Task: estimate the r2SCAN-L result for Si2Ge3C (space group No. 44).
Answer: density of states within about 0.4 eV of the Fermi level 0.037 states/eV per atom and energy of mixing from Si5C and Ge5C in the Imm2 structure 67.79 meV/atom

Q: What does HSE06 give for Sc2AsS (space group No. 12)?
A: The density of states within about 0.4 eV of the Fermi level is 0.331 states/eV per atom.

Q: What does vdW-DF give for Sr2Co6AlGa3 (space group P-6m2)?
A: The density of states within about 0.4 eV of the Fermi level is 1.197 states/eV per atom, the spin polarisation near the Fermi level is -54.94 % and the largest spin moment on one atom is 0.747 μB.

Task: estimate the HSE06 result for L10 AgPd (superlattice with a 1 + 1 repeat).
Answer: density of states within about 0.4 eV of the Fermi level 0.303 states/eV per atom

Task: estimate the HSEsol result for ScPdCu2Ni2 (space group Imm2).
Answer: density of states within about 0.4 eV of the Fermi level 0.362 states/eV per atom, highest zone-centre vibration of the computed cell 366.8 cm⁻¹ and energy of mixing from ScPdNi4 and ScPdCu4 in the F-43m structure -25.78 meV/atom

Q: What does LDA give for Sr2Ir2GaSi (space group P4mm)?
A: The density of states within about 0.4 eV of the Fermi level is 0.476 states/eV per atom.

Task: estimate the PBEsol result for Zr6ScGa2P3 (space group No. 12).
Answer: density of states within about 0.4 eV of the Fermi level 0.782 states/eV per atom, shear modulus (Hill average) 32.98 GPa, Young's modulus (Hill average) 89.28 GPa, Poisson's ratio (Hill average) 0.353, longitudinal speed of sound in a polycrystal 5.017 km/s and transverse speed of sound in a polycrystal 2.388 km/s

Q: What does HSE06 give for HfCuGa (space group No. 187)?
A: The density of states within about 0.4 eV of the Fermi level is 0.282 states/eV per atom, the shear modulus (Hill average) is 88.25 GPa, the Young's modulus (Hill average) is 216.4 GPa, the elastic constant C11 is 247.3 GPa, the elastic constant C12 is 84.08 GPa and the elastic constant C13 is 78.01 GPa.

Q: What does AM05 give for V3Ta2TiC6 (space group No. 99)?
A: The density of states within about 0.4 eV of the Fermi level is 0.485 states/eV per atom.

Task: estimate the HISS result for SrCa2LaNi (space group No. 123).
Answer: density of states within about 0.4 eV of the Fermi level 0.702 states/eV per atom

Task: estimate the LDA result for ZrTi5N6 (space group No. 123).
Answer: density of states within about 0.4 eV of the Fermi level 0.411 states/eV per atom

Q: What does r2SCAN give for Sn3Ge (space group No. 115)?
A: The density of states within about 0.4 eV of the Fermi level is 0.073 states/eV per atom, the highest zone-centre vibration of the computed cell is 213.6 cm⁻¹ and the energy of mixing from Ge and Sn in the Fd-3m structure is 40.08 meV/atom.

Q: What does HSE06 give for Sc2PSe (space group No. 12)?
A: The density of states within about 0.4 eV of the Fermi level is 0.313 states/eV per atom and the highest zone-centre vibration of the computed cell is 310.8 cm⁻¹.

Task: estimate the r2SCAN result for NiRh3Al8 (space group No. 221).
Answer: density of states within about 0.4 eV of the Fermi level 0.433 states/eV per atom

Task: estimate the HSEsol result for Fe6AlGaSi4 (space group No. 139) (ε_[001] = +3%, uniaxial).
Answer: density of states within about 0.4 eV of the Fermi level 0.188 states/eV per atom, energy relative to the unstrained cell 11.62 meV/atom and uniaxial stress, positive in tension 11.85 GPa

Q: What does HSE06 give for LaY3C8 (space group No. 71)?
A: The density of states within about 0.4 eV of the Fermi level is 0.244 states/eV per atom, the shear modulus (Hill average) is 45.78 GPa, the Young's modulus (Hill average) is 121.0 GPa, the highest zone-centre vibration of the computed cell is 1745 cm⁻¹, the energy of mixing from YC2 and LaC2 in the I4/mmm structure is 29.97 meV/atom and the Poisson's ratio (Hill average) is 0.321.

Q: What does LDA give for VWMo2Si8 (space group No. 47)?
A: The density of states within about 0.4 eV of the Fermi level is 0.259 states/eV per atom.

Q: What does r2SCAN+rVV10 give for BaPtGe3 (space group Fmm2)?
A: The density of states within about 0.4 eV of the Fermi level is 0.322 states/eV per atom.

Task: estimate the PBEsol result for Co3RuAl2 (space group No. 99).
Answer: density of states within about 0.4 eV of the Fermi level 0.941 states/eV per atom, spin polarisation near the Fermi level -39.80 %, highest zone-centre vibration of the computed cell 379.3 cm⁻¹ and largest spin moment on one atom 1.431 μB

Task: estimate the PBEsol result for NaLi5 (space group No. 189).
Answer: density of states within about 0.4 eV of the Fermi level 0.471 states/eV per atom, highest zone-centre vibration of the computed cell 291.1 cm⁻¹ and energy of mixing from Na and Li in the P63/mmc structure 30.56 meV/atom

Q: What does HISS give for YMgB4 (space group P6/mmm) (2 + 2 superlattice)?
A: The density of states within about 0.4 eV of the Fermi level is 0.193 states/eV per atom.

Q: What does PBEsol give for Ti5In (space group P2/m)?
A: The density of states within about 0.4 eV of the Fermi level is 1.312 states/eV per atom.

Q: What does mBEEF give for TaPt2S3Te3 (space group No. 8)?
A: The density of states within about 0.4 eV of the Fermi level is 0.424 states/eV per atom.

Task: estimate the HSE06+D3(BJ) result for Ti4ZrS5Se5 (space group P3m1).
Answer: density of states within about 0.4 eV of the Fermi level 0.148 states/eV per atom

Task: estimate the PBEsol result for SnGeC (space group No. 156).
Answer: density of states within about 0.4 eV of the Fermi level 0.348 states/eV per atom

Q: What does LAK give for MnGaSn (space group I4mm)?
A: The density of states within about 0.4 eV of the Fermi level is 0.464 states/eV per atom and the largest spin moment on one atom is 3.844 μB.

Q: What does PBEsol give for TaNb5AsBi5 (space group No. 44)?
A: The density of states within about 0.4 eV of the Fermi level is 0.410 states/eV per atom.

Q: What does BEEF-vdW give for Rh2InSn3 (space group No. 42)?
A: The density of states within about 0.4 eV of the Fermi level is 0.483 states/eV per atom and the energy of mixing from RhSn2 and RhIn2 in the I4/mcm structure is -3.939 meV/atom.

Task: estimate the HSE06 result for SrCaNi2C2 (space group Fmmm).
Answer: density of states within about 0.4 eV of the Fermi level 0.309 states/eV per atom, highest zone-centre vibration of the computed cell 786.6 cm⁻¹ and energy of mixing from CaNiC and SrNiC in the P42/mmc structure 9.497 meV/atom

Task: estimate the PBEsol result for Pb3Ge5 (space group No. 25).
Answer: density of states within about 0.4 eV of the Fermi level 0.216 states/eV per atom

Task: estimate the HSE06 result for Ta8Al2SiGe (space group P422).
Answer: density of states within about 0.4 eV of the Fermi level 0.451 states/eV per atom, shear modulus (Hill average) 125.6 GPa, Young's modulus (Hill average) 314.2 GPa, highest zone-centre vibration of the computed cell 471.2 cm⁻¹, energy of mixing from Ta4AlSi and Ta4AlGe in the I422 structure -2.798 meV/atom and Poisson's ratio (Hill average) 0.251

Task: estimate the r2SCAN+D3(BJ)-ATM result for Hf2ZrN2 (space group No. 12).
Answer: density of states within about 0.4 eV of the Fermi level 0.349 states/eV per atom